Computed values

Within r2SCAN-D4/SMD//B3LYP-D4, the aqueous cleavage of the Si-O bond of SiF3-OSO2OH (a cluster model of SiO2 in sulfuric acid) by HF with H3O⁺ (3 further explicit waters, etchant at 1 mol/L, its parts already together, associative path) (remark: this method missed its lab check) is found to have a Gibbs energy of the reactant complex relative to the separated reactants (25 °C) of -10.0 kJ/mol, a Gibbs energy of the first transition state relative to the separated reactants (Si-F forms and H transfer, 25 °C) of 7.3 kJ/mol, a Gibbs energy of the intermediate relative to the separated reactants (adduct, 25 °C) of -19.6 kJ/mol and a Gibbs energy of the product complex relative to the separated reactants (25 °C) of -32.7 kJ/mol.
Within HSE06 + Boltzmann transport with a constant mean free path, cubic C1 Ga1 Sc3 [Pm3̄m] (r2SCAN structure) (remark: the same calculation in r2SCAN missed its lab check; its Fermi surface is small, so slight doping could change this greatly) is found to have an apparent carrier density from the size of the mean Hall coefficient at 295 K of 0.0356 ×10²² cm⁻³ and a Hall mobility at 295 K per nm of mean free path of 7.44 cm²/(V s).
Within B2GP-PLYP-D3(BJ)//ωB97X-D3(BJ), dissociative electron attachment to gas-phase Ge(O)H₂ yielding GeH₂⁻ + O (remark: not checked against measurements) is found to have a thermochemical threshold energy at 0 K of 3.59 eV.
Within HSE06 on r2SCAN geometries, an In atom (neighbours O at 2.11, 2.17, 2.17, 2.18 and 2.21 Å; nearest metal Ga at 3.11 Å; 2.64 Å from the defect) at an O vacancy holding one H (charge 0; as H on metal; the missing O was bonded to 3 In and 1 Zn; nearest metals Ga at 1.7 Å, In at 1.8 Å, In at 2.3 Å, Zn at 2.9 Å and In at 3.6 Å) in a-In–Ga–Zn–O with cation ratio In:Ga:Zn = 2:1:1 (remark: a learned potential made the glass; this form is never the stable one in HSE06) is found to have a net s spin on the atom (in its PAW sphere) of 0.005 electrons, a net p spin on the atom (in its PAW sphere) of 0.003 electrons and a net d spin on the atom (in its PAW sphere) of 0.001 electrons.
regular network O atom close to the interface of amorphous Al₂O₃ on amorphous InGaZn₄O₇ (0.2 Å into the amorphous Al2O3 from interface 1, total charge +1, reaction: O-H → H on another O, sought towards the channel's middle) was studied in r2SCAN + transition-state theory with a kT/h prefactor (remark: one path at one site in one model; not checked against measurements), where its log10 of the zero-point-corrected reverse rate per second (at 125 °C) equals -1.0 and its log10 of the zero-point-corrected reverse rate per second (at 400 °C) equals 4.9.
Within TASK on r2SCAN geometries, 3C-SiC (F-43m) with Bi on 1.56% of the C sites (7.6×10²⁰ cm⁻³) (periodic array of neutral dopants, at the undoped r2SCAN lattice, no spin-orbit coupling) (remark: not checked against measurements) is found to have a number of free electrons per dopant of 1.
hydrogenated a-SiCN containing 21 atom % H (Si₄₆N₃₂C₂₆H₂₈ supercell) (over 5 cells of 132 atoms) was studied in PBE0-D3(BJ) on r2SCAN+rVV10 geometries (remark: the glass is a bond-switching model; the gap may be that of defects), where its computed median gap at Γ with tail states equals 3.42 eV.
A nitrogen-on-oxygen substitution in wurtzite ZnO [P6₃mc] (net spin 2 μB at charge +1 and 1 μB at charge 0) was studied in DD-r2SCAN (remark: one charge is never the lowest (negative U); such values missed their lab check), where its vertical emission energy if radiative (electron capture at charge +1) equals 1.50 eV, its vertical photoionization energy (electron release from charge 0) equals 3.20 eV, its vertical emission energy if radiative (hole capture at charge 0) equals 0.15 eV and its vertical photoionization energy (hole release from charge +1) equals 1.85 eV.
Within ωB97M-V//ωB97X-D3(BJ), the gas-phase dissociation RuI(CO)3⁺ → Ru(CO)3 + I⁺ (remark: not checked against measurements; includes a large, rough spin-orbit shift) is found to have a dissociation energy at 0 K of 4.95 eV.
tantalum at the coincidence-lattice interface between the (110) face of Mo and the (001) face of TiN (one solute atom per 0.84 nm², matched at 12:10 surface cells, rotated by 26.2°, TiN strained by -1.9% and -4.1%) was studied in RPBE (remark: the same calculation in r2SCAN missed its lab check; an idealized interface, with no sites tried inside the TiN; the fracture surfaces are metastable), where its Rice-Wang change in the work of separation per solute atom (negative if embrittling) (solute on the TiN fracture surface) equals 4.99 eV.
A Si atom (in C3H9Si; bonded to 3 C, and to Si of the surface) of the adsorbed product of the step Si-H* + SiMe3(NMe2) → Si-SiMe3* + HNMe2 on (2×1)-reconstructed Si(100) surface with each dimer atom capped by one H (coverage 0.85 per nm²) was studied in HSE06 ΔSCF on r2SCAN+rVV10 geometries (remark: its lab check passed, but had no case like this; the product may have lower forms), where its core-level Si 2p3/2 binding energy (from the vacuum level of the adsorbate-free surface, calibrated to one measured line) equals 104.52 eV and its core-level Si 2p3/2 binding-energy shift (relative to the substrate's own line) equals 0.61 eV.
Within harmonic transition-state theory on rev-vdW-DF2, AlFI(ads) → AlF(ads) + I(ads) on Al-terminated Al₃Ti(110) (remark: this method missed its lab check on barriers) is found to have a log10 of the forward rate constant in s⁻¹ (200 °C) of 10.6, a log10 of the forward rate constant in s⁻¹ (300 °C) of 11.1, a log10 of the forward rate constant in s⁻¹ (400 °C) of 11.4 and a log10 of the backward rate constant in s⁻¹ (300 °C, per site at unit coverages) of 12.7.
An O atom (bonded to 3 In and 1 Zn; 2.99 Å from the defect) at an O vacancy (charge +2; the missing O was bonded to 2 In and 1 Ga; nearest metals In at 2.2 Å, Ga at 2.3 Å, In at 2.6 Å, In at 3.0 Å and Ga at 3.4 Å) in a-In–Ga–Zn–O with cation ratio In:Ga:Zn = 3:2:1 was studied in HSE06 on r2SCAN geometries (remark: such values missed their lab check; a learned potential made the glass), where its quadrupole coupling C_Q of ¹⁷O equals 3.12 MHz.
Within harmonic transition-state theory on RPBE//rev-vdW-DF2, MoHO₂I* + H* → MoO₂I* + H₂* on Mo(110) (remark: only an estimate, as no saddle converged) is found to have a log10 of the forward rate constant in s⁻¹ (200 °C, per site at unit coverages) of 1.6, a log10 of the forward rate constant in s⁻¹ (300 °C, per site at unit coverages) of 3.9 and a log10 of the forward rate constant in s⁻¹ (400 °C, per site at unit coverages) of 5.6.
The band of the bend of OH bonded to two Hf (the higher in wavenumber of 2 such; 3 modes per cell) at the reacting site before the step O-H* + HfI4 → O-HfI3* + HI on hydroxylated (1̄11) surface of monoclinic HfO₂ with 2.3 terminal OH/nm² and 2.3 bridging OH/nm² (1.3 nm² cell) was studied in PBEsol (remark: not checked against measurements), where its infrared intensity (per cell, field normal to the surface) equals 0.0 km/mol.
A Zn atom (neighbours O at 1.98, 2.00 and 2.00 Å; H at 1.66 Å; nearest metal Zn at 2.66 Å; 1.66 Å from the defect) at an O vacancy holding two H (charge +2; as one H on metal and a hydroxyl; the missing O was bonded to 1 Ga and 3 Zn; nearest metals Zn at 1.8 Å, Zn at 1.9 Å, Zn at 2.7 Å, Ga at 3.1 Å and In at 3.4 Å) in amorphous InGaZnO₄ was studied in r²SCAN (remark: not checked against measurements; a learned potential made the glass; without the cell's charged background, about 0.2 eV higher per unit of positive charge; with the core hole its sign may differ), where its initial-state Zn 1s binding-energy shift (relative to its element's mean in the defect-free film) equals 0.86 eV and its initial-state Zn 1s binding-energy shift (relative to the same atom without the defect) equals 0.67 eV.
CaCu5-type LaCu₅ ((10-10) top surface, current in that plane and perpendicular to [0001], single crystal with fully diffuse surfaces) was studied in r2SCAN + a Boltzmann size-effect model (remark: not checked against measurements; its bulk resistivity comes from a calculation that missed its lab check; the phonons aren't converged), where its square-wire resistivity at 295 K (5 nm wide) equals 59.0 μΩ cm, its square-wire resistivity at 295 K (10 nm wide) equals 46.2 μΩ cm and its square-wire resistivity at 295 K (20 nm wide) equals 39.7 μΩ cm.
Within transition-state theory on r2SCAN+rVV10, the reaction BuSH → SBu* + H* (by S-H scission; BuSH = butanethiol) on clean (111) facet of Pt (1.07 nm² cell, gas at 10 Pa) (remark: this method missed its lab check on sticking probabilities; its electronic state is in doubt) is found to have a Arrhenius activation energy of the reaction from the adsorbed state (250 °C) of 0.10 eV, a log10 of the prefactor of the reaction from the adsorbed state in s⁻¹ (250 °C) of 12.7, a log10 of the rate constant of the reaction from the adsorbed state in s⁻¹ (250 °C) of 11.7, a log10 of the reverse rate constant in s⁻¹ (250 °C) of 4.8 and a log10 of the reaction probability per collision (250 °C) of 0.0.
the product complex of the gas-phase abstraction NbI5 + CH3 → NbI4 + CH3I (doublet) was studied in ωB97M-V//ωB97X-D3(BJ) (remark: not checked against measurements), where its enthalpy at 298 K relative to the separated reactants equals -164.1 kJ/mol.
gaseous Ni(OH)2⁻ (doublet, anion of: dihydroxonickel) was studied in ωB97X-D3(BJ), where its Ni-O distance (center to ligand) equals 1.826 Å and its O-Ni-O angle equals 180 degrees.
Hf2Si [I4/mcm] (r2SCAN structure) was studied in HSE06 + Boltzmann transport with a constant mean free path (remark: the same calculation in r2SCAN missed its lab check; so anisotropic that a polycrystal's value can lie far from the mean), where its apparent carrier density from the size of the mean Hall coefficient at 295 K equals 1.30 ×10²² cm⁻³ and its Hall mobility at 295 K per nm of mean free path equals 2.22 cm²/(V s).
CH₃N(ads) → CH₃(ads) + N(ads) on Si-terminated C54-phase TiSi₂(111) was studied in rev-vdW-DF2 (remark: not checked against measurements), where its reaction energy (each species adsorbed separately) equals -0.39 eV.
In in place of one Rh atom 0.2 Å below the Al/Rh-terminated RhAl(110) surface (In relaxes off the site) was studied in BEEF-vdW on rescaled rev-vdW-DF2 geometries (remark: the same calculation in rev-vdW-DF2 missed its lab check on pure metals), where its substitution energy (In taken from gaseous InH3 minus 3/2 H2, Rh returned to solid Rh) equals -0.94 eV and its segregation energy (from the like site 4.3 Å deep, negative if this site is favored) equals -2.96 eV.
the gas-phase dissociative ionization e⁻ + HtBu-amd → (CH3)3CNHC(CH2)NC(CH3)3⁺ (rearranged) + H + 2 e⁻ (parent molecule: N,N'-di-tert-butylacetamidine) was studied in ωB97M-V//ωB97X-D3(BJ), where its thermochemical threshold energy at 0 K equals 9.83 eV.
a shorted capacitor of polar (Pca21) Hf0.5Zr0.5O2 (001) between Ti-ended TiN(111) electrodes (8 cation planes thick, ordered alloy, rock-salt TiN strained to fit the film, abrupt single-domain model, polarization counted from cubic fluorite, polarized from bottom to top, with one O vacancy between cation planes 6 and 7 from the bottom, on a site that is fourfold in the bulk, one per 79 Å², neutral cell, planes counted from the interface that the polarization points away from) was studied in r2SCAN+rVV10 (remark: not checked against measurements; the film became distorted at an interface), where its out-of-plane polar cation-anion offset in cation plane 2 equals 0.26 Å, its out-of-plane polar cation-anion offset in cation plane 3 equals 0.26 Å, its out-of-plane polar cation-anion offset in cation plane 4 equals 0.27 Å, its out-of-plane polar cation-anion offset in cation plane 5 equals 0.27 Å, its out-of-plane polar cation-anion offset in cation plane 6 equals 0.27 Å and its out-of-plane polar cation-anion offset in cation plane 7 equals 0.17 Å.
heavily arsenic-doped silicon (Fd-3m, 3.12% of sites substituted, 1.5×10²¹ cm⁻³) (periodic array of neutral dopants, at the undoped r2SCAN lattice, no spin-orbit coupling) was studied in r²SCAN (remark: not checked against measurements), where its dopant scattering potential for electrons (rms matrix element times cell volume, between states 1.15 Å⁻¹ apart and 0.13 eV from the band edge) equals 36 eV Å³.
The reaction C5H13O2Si* + H2O → C5H14O3Si + H* at a full inhibitor layer of trimethoxy(propyl)silane (bound by Si(nPr)(OMe)3 + H* → SiC5H13O2* + CH4O; 2.0 per nm²) on OH-terminated amorphous TiO₂ (4.1 OH nm⁻²) (1.46 nm² cell, gas at 10 Pa) was studied in transition-state theory on ωB97M-V//r2SCAN+rVV10 (remark: r2SCAN+rVV10 missed its lab check on layers' densities and losses; one patch of a glass that a learned potential made; the reference surface relaxed to a lower form), where its log10 of the rate constant of the reaction from the adsorbed state in s⁻¹ (250 °C) equals -6.1.
Arsenic at an interstitial site in beta-Si₃N₄ (charge +2, 1 unpaired electron, no free-carrier scattering, 1e20 defects/cm³, averaged over directions) was studied in r2SCAN + T-matrix and Boltzmann transport (remark: this method missed its lab check on dopants that give free carriers; the defect's scattering is probably a little low; leaves out scattering by the defect's spin or reorientation; this method makes the pure crystal's conductivity far too high; a defect's relative effect may be much too large; rough, as an atom is too loosely held to be harmonic), where its reduction of the lattice thermal conductivity at 300 K equals 40 %.
An O atom (neighbours Ga at 1.85 Å (which has 3 O), Ga at 1.91 Å (5 O), Zn at 1.95 Å (4 O); 2.86 Å from the defect) at an O vacancy (charge +1; the missing O was bonded to 3 Ga; nearest metals Ga at 1.7 Å, Ga at 1.8 Å, Ga at 2.3 Å, Ga at 3.4 Å and Ga at 3.4 Å) in Ga-Zn-O in the amorphous phase (Ga:Zn at. ratio 5:1) was studied in r²SCAN (remark: a learned potential made the glass; this form is never the stable one in HSE06), where its net s spin on the atom (in its PAW sphere) equals 0.007 electrons and its net p spin on the atom (in its PAW sphere) equals 0.069 electrons.
Copper at an interstitial site in α-Al₂O₃ [R3̄c] (charge +2, spin 1/2, about Ci symmetry, nucleus: Cu with 6 O at 1.93 to 2.06 Å and 2 Al at 2.25 Å, part of the defect and with the most spin) was studied in DD-PBE0 on HSE06 geometries, where its net spin on the atom (in its Voronoi cell) equals 0.740 electrons.
interstitial H in amorphous In-Ga-Zn oxide (In:Ga:Zn = 1:3:6) (charge -1, with H bonded to Zn at 1.58 Å, In at 2.23 Å, and 2.47 Å from the nearest O) was studied in r²SCAN (remark: a learned potential made the glass; this method's wavenumbers just missed their lab check), where its highest harmonic wavenumber of H equals 1748 cm-1 and its Bader charge of H equals -0.44 e.
Within r2SCAN ΔSCF on r2SCAN+rVV10 geometries, an O atom (bonded to H and O, and to Ir of the surface) of intact adsorbed H2O2 on uncovered (111) face of iridium (coverage 0.98 per nm²) (remark: at best metastable, as a reacted form is lower) is found to have a core-level O 1s binding energy (from the Fermi level, calibrated to one measured line) of 533.16 eV.